Simulation summary

PBEsol (partly with r²SCAN force constants) + T-matrix and Boltzmann transport predicts that the point defect Rh(Si) in 4H-silicon carbide (P6_3mc, No. 186) (4H structure at 300 K, h site of the Si sublattice, defect charge +1, 1 × 10^20 defects per cm³, scattering by free carriers omitted, single-mode RTA) (remark: the same calculation in r2SCAN missed its lab check on dopants that give free carriers; the defect's scattering is probably a little low; from a small supercell, whose images affect the defect strongly) has a frequency at which the cumulative κ_L reaches 50% of its total of 2.6 THz and a phonon MFP at 50% thermal conductivity accumulation of 880 nm.

HSE06 (partly with r²SCAN force constants) + T-matrix and Boltzmann transport predicts that the point defect As(Zn) in ZnInGaO4 (indium gallium zinc oxide) (R3m, No. 160) (ordered cell, defect charge +1, defect density 1e20 cm⁻³, relaxation time approximation at 300 K, scattering by free carriers not included) (remark: the same calculation in r2SCAN missed its lab check on dopants that give free carriers; the defect's scattering is probably a little low; the real, disordered material conducts heat much less well) has a frequency at which the cumulative κ_L reaches 50% of its total of 1.3 THz and a phonon MFP at 50% thermal conductivity accumulation of 230 nm.

HSE06 (partly with r²SCAN force constants) + T-matrix and Boltzmann transport predicts that the point defect P(N) in BN (boron nitride) (F-43m, No. 216) (neutral defects, 1 × 10²⁰ cm⁻³, 300 K, RTA) (remark: the same calculation in r2SCAN missed its lab check) has a frequency at which the cumulative κ_L reaches 50% of its total of 7.5 THz and a phonon MFP at 50% thermal conductivity accumulation of 480 nm.

PBEsol (partly with r²SCAN force constants) + T-matrix and Boltzmann transport predicts that Mo on C's site in C (Fd-3m) (charge +1, 1 unpaired electron, no free-carrier scattering, 1e20 defects/cm³, 300 K, relaxation-time approximation) (remark: the same calculation in r2SCAN missed its lab check on dopants that give free carriers; leaves out scattering by the defect's spin or reorientation; rough, as its electronic state depends on the k-points; sensitive to a small gap between the defect's levels) has a frequency at which the cumulative κ_L reaches 50% of its total of 15 THz and a phonon MFP at 50% thermal conductivity accumulation of 75 nm.

HSE06 (partly with r²SCAN force constants) + T-matrix and Boltzmann transport predicts that the point defect Ni(i) in zincblende Ge0.5Si0.5 (BTE-RTA at 300 K, ordered configuration, neutral defect density 1 × 10^20 cm^-3) (remark: the same calculation in r2SCAN missed its lab check; the real, disordered material conducts heat much less well; rough, as an atom is too loosely held to be harmonic) has a frequency at which the cumulative κ_L reaches 50% of its total of 1.7 THz and a phonon MFP at 50% thermal conductivity accumulation of 520 nm.

HSE06 (partly with r²SCAN force constants) + T-matrix and Boltzmann transport gives the point defect Sc(Al) in alpha-aluminum oxide (R-3c, No. 167) (neutral defects, 1 × 10²⁰ cm⁻³, 300 K, RTA) (remark: the same calculation in r2SCAN missed its lab check) a frequency at which the cumulative κ_L reaches 50% of its total of 4.5 THz and a phonon MFP at 50% thermal conductivity accumulation of 56 nm.